We ran DFT-r2SCAN on hexagonal Ba-Pt-Ga compound Ba2Pt12Ga7 (space group No. 174) and found that its average QTAIM atomic volume of Ba is 22.4 Å3, its average QTAIM atomic volume of Pt is 20.0 Å3 and its average QTAIM atomic volume of Ga is 11.8 Å3.
When Ba2Pd6GaGe (space group C2/m) is calculated with DFT-r2SCAN, the average QTAIM atomic volume of Ba is 26.3 Å3, the average QTAIM atomic volume of Pd is 22.0 Å3, the average QTAIM atomic volume of Ga is 16.2 Å3 and the average QTAIM atomic volume of Ge is 17.6 Å3.